Formula  Space group  Functional  Result
monoclinic CuWO$_4$  No. 14  r²SCAN  elastic constant (C44) 129 GPa; elastic constant (C55) 64.0 GPa; elastic constant (C66) 158 GPa; elastic constant (C15) 12.4 GPa; elastic constant (C25) -40.3 GPa; elastic constant (C35) -26.6 GPa
Mn3FeP4  Pm  r²SCAN  elastic constant (C44) 115 GPa; elastic constant (C55) 147 GPa; elastic constant (C66) 144 GPa; elastic constant (C15) 0.6 GPa; elastic constant (C25) 3.9 GPa; elastic constant (C35) 0.3 GPa
triclinic BaBS$_3$  No. 1  r2SCAN+rVV10  elastic constant (C44) 18.7 GPa; elastic constant (C55) 13.4 GPa; elastic constant (C66) 6.6 GPa; elastic constant (C14) 6.1 GPa; elastic constant (C15) 1.4 GPa; elastic constant (C16) -1.5 GPa
monoclinic Sc$_6$As$_5$S  No. 12  r²SCAN  elastic constant (C44) 76.1 GPa; elastic constant (C55) 75.8 GPa; elastic constant (C66) 64.4 GPa; elastic constant (C15) -15.8 GPa; elastic constant (C25) 16.3 GPa; elastic constant (C35) 0.2 GPa
tetragonal SrPdCuP$_2$  No. 119  r²SCAN  elastic constant (C11) 168 GPa; elastic constant (C12) 61.7 GPa; elastic constant (C13) 72.1 GPa; elastic constant (C33) 176 GPa; elastic constant (C44) 69.2 GPa; elastic constant (C66) 39.1 GPa
triclinic C$_{14}$H$_{16}$N$_2$O$_8$Zn  No. 2  r2SCAN+rVV10  elastic constant (C24) -3.0 GPa; elastic constant (C25) 1.3 GPa; elastic constant (C26) -6.2 GPa; elastic constant (C34) -26.2 GPa; elastic constant (C35) 13.8 GPa; elastic constant (C36) -2.9 GPa
orthorhombic Ca$_2$RhIrZn  No. 44  r²SCAN  elastic constant (C44) 26.4 GPa; elastic constant (C55) 49.8 GPa; elastic constant (C66) 32.9 GPa
Ag2VF8  C2/m  r2SCAN+rVV10  elastic constant (C11) 98.7 GPa; elastic constant (C12) 23.7 GPa; elastic constant (C13) 60.6 GPa; elastic constant (C22) 77.6 GPa; elastic constant (C23) 11.0 GPa; elastic constant (C33) 135 GPa